First-principles data

PET-OMat-S (machine-learned potential) gives the (1 0 0) face of MnP-type palladium monosilicide in Pnma (11.2 Å film) a surface energy σ of 1.37 J/m2.
DFT (PBEsol) predicts that the (1 0 0) face of AlNO4 in P2_1 (3.9 Å film) has a surface energy σ of 0.24 J/m2.
MACE-MPA-0 (machine-learned potential) predicts that the (11-20) face of ordered In0.6Ga0.4P0.6As0.4 in R3m (4.1 Å film) has a surface energy σ of 0.47 J/m2.
DFT (PBEsol) gives the (1 0 0) face of CoNiCu in C2/m (12.2 Å film) a surface energy σ of 2.61 J/m2.
DFT (PBE) predicts that the (1 0 0) face of TiVO4 in I-4m2 (7.5 Å film) has a surface energy σ of 0.42 J/m2.
DFT (PBE) predicts that the (110) surface of zinc-blende AlAs in F-43m (8.1 Å film) has a surface energy σ of 0.70 J/m2.
PET-OMat-S (machine-learned potential) predicts that the (100) surface of BaFe2S4 in I4/m (7.3 Å film) has a surface energy σ of 0.17 J/m2.
PBE+D4 predicts that the (1 1 0) face of ordered RbBr0.5I0.5 in P4/mmm (7.1 Å film) (remark: doubtful: it includes the strain energy of another functional's geometry) has a surface energy σ of 0.12 J/m2.